compound & symmetry & case & functional & remark & result \\
\hline
α-Al2O3 & R-3c & Ca on Al's site next to Hf on Al's site, charge +1, spin 1/2, about C1 symmetry & PBEsol on HSE06 geometries & - & total spin-up minus spin-down population of the Al atoms -0.01 electrons; total spin-up minus spin-down population of the Ca atoms 0.02 electrons; total spin-up minus spin-down population of the Hf atoms 0.00 electrons; total spin-up minus spin-down population of the O atoms 0.99 electrons \\
wurtzite AlN & P63mc & Ge on Al's site next to interstitial H, charge -1, spin 1/2, about Cs symmetry & DD-PBE0 on HSE06 geometries & this charge is never the stable one & total spin-up minus spin-down population of the Al atoms 0.11 electrons; total spin-up minus spin-down population of the Ge atoms 0.30 electrons; total spin-up minus spin-down population of the H atoms 0.01 electrons; total spin-up minus spin-down population of the N atoms 0.59 electrons \\